{"compound": "monoclinic ZrO₂", "system": "La substitutional on Zr neighboring a Ti substitutional on Zr, charge -2, spin 1/2, about C1 symmetry, nucleus: Zr with 7 O at 2.06 to 2.23 Å, 3.27 Å from the atom with the most spin", "method": "PBEsol on HSE06 geometries", "remark": "not checked against measurements", "quadrupole interaction constant eQV_zz/h for zirconium-91 [MHz]": -25.8}